DFT results

[GGA-PBEsol] SrMgC4 [C2/m]: hole effective mass (harmonic mean over directions) = 1.963 m_0
[GGA-PBEsol] Mg4Te3SO16 [P-43m] (remark: doubtful): hole effective mass (harmonic mean over directions) = 4.036 m_0
[TASK] Al2Se5 [C2/m], 2D sheet, 2-layer slab: hole effective mass (harmonic mean over directions) = 0.875 m_0
[HSE] CoRh3Te4Br4 [R3m]: hole effective mass (harmonic mean over directions) = 1.004 m_0
[r2SCAN+D4] Rb2K2OBr2 [I4/mmm] (remark: doubtful): hole effective mass (harmonic mean over directions) = 1.637 m_0
[rVV10] In2Ga4Te5Se [Cm]: hole effective mass (harmonic mean over directions) = 0.148 m_0, shear modulus (VRH average) = 13.65 GPa, polycrystalline Young's modulus (Hill) = 34.48 GPa, isotropic Poisson ratio (VRH) = 0.263
[TPSS] PtPdS4 [C2/m]: hole effective mass (harmonic mean over directions) = 1.768 m_0
[GGA-PBEsol] AlNbO4 [C2/c]: hole effective mass (harmonic mean over directions) = 1.092 m_0, shear modulus (VRH average) = 97.39 GPa, polycrystalline Young's modulus (Hill) = 256.1 GPa, isotropic Poisson ratio (VRH) = 0.315, longitudinal acoustic velocity (polycrystalline average) = 8.157 km/s
[mTASK] TiSnS3Se [Pm]: hole effective mass (harmonic mean over directions) = 0.456 m_0
[GGA-PBEsol] Ag3AuAl4O8 [Imm2]: hole effective mass (harmonic mean over directions) = 0.504 m_0, mixing enthalpy with respect to P63/mmc AgAlO2 and P63/mmc AuAlO2 = -7.188 meV/atom
[vdW-DF] Cu2CdSnS4 [Fmm2]: hole effective mass (harmonic mean over directions) = 0.242 m_0
[HSE12s] Sr4Ti2MoRuO12 [I4/mmm] (remark: doubtful): hole effective mass (harmonic mean over directions) = 4.432 m_0
[r2SCAN+rVV10] Sr2Te5Se [Cmm2]: hole effective mass (harmonic mean over directions) = 0.892 m_0, median photon energy hν for optical transitions = 3.017 eV, mixing enthalpy with respect to P-421m SrTe3 and P-421m SrSe3 = 33.81 meV/atom
[r²SCAN] Ga2Se3 [C2/m]: hole effective mass (harmonic mean over directions) = 0.576 m_0
[BLYP] Cs2LiCrBr6 [P-3m1] (remark: doubtful): hole effective mass (harmonic mean over directions) = 3.374 m_0
[r²SCAN] Mg2Pb3Se3S2 [Imm2]: hole effective mass (harmonic mean over directions) = 0.303 m_0, median photon energy hν for optical transitions = 3.718 eV
[WC] Sr4Pb4S4TeSe3 [R3m]: hole effective mass (harmonic mean over directions) = 0.387 m_0
[LAK] α-BaHfP2O8 (remark: doubtful): hole effective mass (harmonic mean over directions) = 2.562 m_0
[TASK] Cu4Cd2HfSnS8 [Amm2]: hole effective mass (harmonic mean over directions) = 0.676 m_0
[rVV10] Pt3NiO8 [R-3m], 2D sheet, thickness 1 layer: hole effective mass (harmonic mean over directions) = 3.352 m_0
[LDA] SiSe2 [P-4m2] (remark: doubtful): hole effective mass (harmonic mean over directions) = 0.730 m_0
[optPBE-vdW] Ag2Ga2S3O [C2] (remark: doubtful): hole effective mass (harmonic mean over directions) = 0.389 m_0
[BEEF-vdW] LiZrPtGa [F-43m] (remark: doubtful): hole effective mass (harmonic mean over directions) = 0.777 m_0
[r²SCAN] CaHgBr2 [R-3m]: hole effective mass (harmonic mean over directions) = 1.750 m_0, shear modulus (VRH average) = 5.06 GPa, polycrystalline Young's modulus (Hill) = 12.73 GPa, elastic tensor component C11 = 25.64 GPa, elastic tensor component C12 = 5.90 GPa
[MVS] AlIn4GaP4As2 [Cm]: hole effective mass (harmonic mean over directions) = 0.263 m_0
[mBJ] Ag2CdSnTeS2Se [Cm] (remark: doubtful): hole effective mass (harmonic mean over directions) = 0.433 m_0
[r²SCAN] KGeF3 [P2_1/m] (remark: doubtful): hole effective mass (harmonic mean over directions) = 3.316 m_0
[r²SCAN] Pb2HfZrO6 [R-3]: hole effective mass (harmonic mean over directions) = 0.727 m_0, median photon energy hν for optical transitions = 6.705 eV
[GGA-PBEsol] chalcopyrite ZnSiSb2: hole effective mass (harmonic mean over directions) = 0.088 m_0, shear modulus (VRH average) = 32.12 GPa, polycrystalline Young's modulus (Hill) = 81.07 GPa, elastic tensor component C11 = 86.64 GPa, elastic tensor component C12 = 41.39 GPa
[r2SCAN+D3(BJ)] ScPS4 [P-1]: hole effective mass (harmonic mean over directions) = 1.233 m_0
[r²SCAN] La4H3FCl8 [Imm2] (remark: doubtful): hole effective mass (harmonic mean over directions) = 4.494 m_0
[r²SCAN] Sr6Te5Se [C2/m]: hole effective mass (harmonic mean over directions) = 0.397 m_0